Calculated properties

Within HSE06, C at the N position in wurtzite aluminum nitride (net charge -1 e) is found to have a C–Al interatomic distance (3 closest Al neighbours) of 1.88 angstrom, a stretching force constant between carbon and each of its 3 nearest aluminum atoms of 13.7 eV/Å², a C–Al distance (4th nearest Al atom) of 1.91 angstrom and a C–Al stretching force constant for the 4th nearest Al atom of 11.7 eV/Å².